Task: estimate the r²SCAN result for silver subfluoride (Ag2F) [P-3m1].
Answer: plasma energy ħω_p 4.78 eV, vF,rms 10.8 ×10⁵ m/s, ρ0 × λ 23.5 ×10⁻¹⁶ Ω m², minimum plasma frequency 2.27 eV, maximum plasma energy ħω_p 5.63 eV and ρλ product along the best axis 17.0 ×10⁻¹⁶ Ω m²

Q: What does r²SCAN give for Ru3AgO12 [R3c]?
A: The VBM offset between the two spin channels is 1.56 eV and the fully spin-polarised energy range at the bottom of the conduction band is 0.17 eV.